Compound & Symmetry & Functional & Result \\
\hline
monoclinic C₁₆H₁₄Cl₂Cu₂N₂O₂ & P2₁/c, No. 14 & r²SCAN+SOC & spin splitting of the valence band 0.00 meV; valence-band spin-splitting constant 0.00 eV Å; conduction-band spin splitting Δ_c 0.00 meV; k-linear conduction-band spin-splitting coefficient 0.00 eV Å \\
K3Tl3CaBr8 & R-3m & r²SCAN+SOC & spin splitting of the valence band 0.00 meV; valence-band spin-splitting constant 0.00 eV Å; conduction-band spin splitting Δ_c 0.00 meV; k-linear conduction-band spin-splitting coefficient 0.00 eV Å \\
Fr2AgAlCl6 & Fm-3m & r²SCAN+SOC & spin splitting of the valence band 0.00 meV; valence-band spin-splitting constant 0.00 eV Å; conduction-band spin splitting Δ_c 0.00 meV; k-linear conduction-band spin-splitting coefficient 0.00 eV Å \\
trigonal TlPbBiCl₆ & P3̄1c, No. 163 & r²SCAN+SOC & spin splitting of the valence band 0.00 meV; valence-band spin-splitting constant 0.00 eV Å; conduction-band spin splitting Δ_c 0.00 meV; k-linear conduction-band spin-splitting coefficient 0.00 eV Å \\
triclinic C₈H₇N₅O₂ & P1̄, No. 2 & r²SCAN+SOC & spin splitting of the valence band 0.00 meV; valence-band spin-splitting constant 0.00 eV Å; conduction-band spin splitting Δ_c 0.00 meV; k-linear conduction-band spin-splitting coefficient 0.00 eV Å \\
monoclinic Rb₄Bi₂O₅ & Cm, No. 8 & r²SCAN+SOC & spin splitting of the valence band 7 meV; valence-band spin-splitting constant 0.09 eV Å; conduction-band spin splitting Δ_c 120 meV; k-linear conduction-band spin-splitting coefficient 0.55 eV Å \\
triclinic Hf₃ZrO₈ & P1̄, No. 2 & r²SCAN+SOC & spin splitting of the valence band 0.00 meV; valence-band spin-splitting constant 0.00 eV Å; conduction-band spin splitting Δ_c 0.00 meV; k-linear conduction-band spin-splitting coefficient 0.00 eV Å \\
trigonal Fr₃Br₂Cl & P3̄m1, No. 164 & r²SCAN+SOC & spin splitting of the valence band 0.00 meV; valence-band spin-splitting constant 0.00 eV Å; conduction-band spin splitting Δ_c 0.00 meV; k-linear conduction-band spin-splitting coefficient 0.00 eV Å \\
orthorhombic LaRhH₄ & Immm, No. 71 & r²SCAN+SOC & spin splitting of the valence band 0.00 meV; valence-band spin-splitting constant 0.00 eV Å; conduction-band spin splitting Δ_c 0.00 meV; k-linear conduction-band spin-splitting coefficient 0.00 eV Å \\
orthorhombic CsHgAuSe₂ & Cmme, No. 67 & r²SCAN+SOC & spin splitting of the valence band 0.00 meV; valence-band spin-splitting constant 0.00 eV Å; conduction-band spin splitting Δ_c 0.00 meV; k-linear conduction-band spin-splitting coefficient 0.00 eV Å \\
triclinic Sr(H₂SO₄)(HSO₄)₂ & P1̄, No. 2 & r²SCAN+SOC & spin splitting of the valence band 0.00 meV; valence-band spin-splitting constant 0.00 eV Å; conduction-band spin splitting Δ_c 0.00 meV; k-linear conduction-band spin-splitting coefficient 0.00 eV Å \\
monoclinic Ba₆Ge₂O & P2₁/c, No. 14 & r²SCAN+SOC & spin splitting of the valence band 0.00 meV; valence-band spin-splitting constant 0.00 eV Å; conduction-band spin splitting Δ_c 0.00 meV; k-linear conduction-band spin-splitting coefficient 0.00 eV Å \\
Rb2TlTaO4 & I-4 & r²SCAN+SOC & spin splitting of the valence band 79 meV; conduction-band spin splitting Δ_c 0.00 meV \\
hexagonal Ca₄CuP₃ & P6₃/mmc, No. 194 & r²SCAN+SOC & spin splitting of the valence band 0.00 meV; valence-band spin-splitting constant 0.00 eV Å; conduction-band spin splitting Δ_c 0.00 meV; k-linear conduction-band spin-splitting coefficient 0.00 eV Å \\
tetragonal Rb₂(N₃)Br & P4/mbm, No. 127 & r²SCAN+SOC & spin splitting of the valence band 0.00 meV; valence-band spin-splitting constant 0.00 eV Å; conduction-band spin splitting Δ_c 0.00 meV; k-linear conduction-band spin-splitting coefficient 0.00 eV Å \\
Hg2PBr & Pmma & r²SCAN+SOC & spin splitting of the valence band 0.00 meV; valence-band spin-splitting constant 0.00 eV Å; conduction-band spin splitting Δ_c 0.00 meV; k-linear conduction-band spin-splitting coefficient 0.00 eV Å \\